First-principles data

With HSE06 (relaxed in HSE06), we obtain for N on O's site in amorphous InGaZnO4 (at an O site originally bonded to Ga at 1.89 Å, Zn at 2.02 Å, In at 2.18 Å) (remark: a learned potential made the glass; not checked against measurements, and a related check on crystals missed; one site in one model) a (+1/0) CTL below the CBM of 1.35 eV, a (0/-1) CTL below the CBM of 0.93 eV, a (+1/-1) CTL above the VBM of 1.37 eV, a (+1/0) CTL above the VBM of 1.17 eV and a (0/-1) CTL above the VBM of 1.58 eV.

Calculations on an isolated system of one neutral sodium atom and one neutral lanthanum atom (lowest state found, E(AB) − E(A) − E(B)) with scalar-relativistic MP2 (remark: not checked against measurements) yield a pair potential V(r) at r = 1.8 Å of 7.468 eV and a pair potential V(r) at r = 2 Å of 3.933 eV.

Calculations on a free-standing (100) slab of nonpolar orthorhombic (Pbcn) HfO2 with 5 cation layers (indexing cell: 4.9 × 5.7 × 5.2 Å, adsorbates: none) with one-shot HSE06 on r2SCAN+rVV10 orbitals and geometries (remark: this method missed its lab check; the k-mesh can miss a band edge) yield an IP (bulk VBM, average of both sides) of 8.88 eV.

With PBE0-D3(BJ) on r2SCAN+rVV10 geometries, we obtain for the reaction Si-Si + HCl → Si-Cl + H-Si of one molecule with one Si-Si bond in hydrogenated amorphous silicon-carbon alloy (a-SiC:H) with 42 at.% H (model composition Si40C44H60) (at one 2.39 Å bond picked as typical, with the attacked Si bonded to 2 C and 2 Si, and the leaving Si to 1 H, 2 C and 1 Si at angles of 98°, 116° and 116° to the bond) (remark: the same calculation in r2SCAN+rVV10 missed its lab check on reaction energies; the glass is a bond-switching model) an overall reaction energy from the free gas molecule and guest-free glass to the product (negative if downhill) of -0.57 eV.